DFT results

According to DFT-r2SCAN, B1 HfN has a N(E) within ~0.2 eV of E<sub>F</sub> of 0.296 states/eV per atom and an average electron speed at the Fermi level of 11.10 10⁵ m/s.